Simulation summary

| Compound | Symmetry | System | Method | Remark | Heat of formation [eV atom⁻¹] | experiment |
|---|---|---|---|---|---|---|
| ordered Mo₀.₂₅W₀.₇₅PBr | - | sheet | PW91 | doubtful: it includes the strain energy of another functional's geometry | -0.09 | - |
| Sn₂Cu₂AuPd | I4mm | - | PET-OMAD-S (machine-learned potential) | - | -0.21 | - |
| Y2BiO2 | I4/mmm | - | PBE | doubtful: it includes the strain energy of another functional's geometry | -2.70 | - |
| NaBiSSe | Pmn21 | - | PBE+D3(BJ) | doubtful: it includes the strain energy of another functional's geometry | -0.66 | - |
| GaIn₂P₂Sb | P3m1 | - | PBEsol | - | -0.11 | - |
| ordered SnS₁.₅Se₀.₅ | Pmc2₁ | - | r2SCAN+rVV10 | doubtful: it includes the strain energy of another functional's geometry | -0.55 | - |
| AlAuTe₂ | P3m1 | - | PET-OMat-S (machine-learned potential) | - | -0.22 | - |
| wurtzite mercury sulfide | - | - | PET-MAD-S 1.6 (machine-learned potential) | - | -0.23 | HgS (red, P3121): formation enthalpy = -13.9 kcal/mol (298 K) |
| Cu2InScO4 | P-3m1 | - | PBE | - | -1.76 | - |
| Mo₅W₂ | R3̄m | - | PET-MAD-S 1.6 (machine-learned potential) | - | 0.00 | - |
| In₄CuAg | I422 | - | PBEsol | - | -0.02 | - |
| MgCaF₄ | Pmmn | - | PET-MAD-S 1.6+D3(BJ) (machine-learned potential) | - | -3.98 | - |